Crystal, Symmetry, Functional, Result
Mg4Ag4Zn3, I4/mmm, r2SCAN, imaginary part of the interband dielectric function at 0.5 eV 95; imaginary part of the interband dielectric function at 0.75 eV 39; imaginary part of the interband dielectric function at 1 eV 27; imaginary part of the interband dielectric function at 1.25 eV 24; imaginary part of the interband dielectric function at 1.5 eV 16; imaginary part of the interband dielectric function at 2 eV 20
BaVSe2S, Amm2, r2SCAN, net spin moment 0.20 μ_B/atom
Zr5Ta, Cm, r2SCAN, plasma energy 3.58 eV; r.m.s. Fermi speed 3.39 ×10⁵ m/s; electrical resistivity times electron MFP 13.9 ×10⁻¹⁶ Ω m²; min. plasma freq. 3.16 eV; maximum plasma frequency 4.14 eV; ρλ product along the best axis 10.6 ×10⁻¹⁶ Ω m²
Nb2Se3S, P3m1, HSE06, max. abs. magnetic moment per Nb atom (within atomic spheres) 0.59 Bohr magnetons